Yb2Zr4O11 [#8]; r²SCAN; modulus of the Yb atomic spin moment with SO coupling: 0.83 μB
YWO4 [Cmmm]; r2SCAN+U; modulus of the W atomic spin moment with SO coupling: 0.43 μB